Task: estimate the PBEsol ΔSCF on HSE06 geometries result for a Si atom (bonded to 4 Si at 2.36 to 2.52 Å; 3.5 Å from the defect's centre; 8.5 Å into the Si from the interface) at a Si vacancy (charge 0; 6.7 Å into the Si from the interface) in a stack of SiO2 on Si(110) (remark: atoms' shifts narrowly missed their lab check; one small model of the interface; the frozen core made Si's shifts 12% too large in test molecules).
Answer: Si 2p core-level shift relative to the mean binding energy inside defect-free Si 0.12 eV, Si 2p binding energy shift due to initial-state effects, relative to the line averaged over the silicon interior before the defect is introduced 0.26 eV and final-state contribution to the Si 2p core-level shift relative to the mean line inside defect-free Si -0.14 eV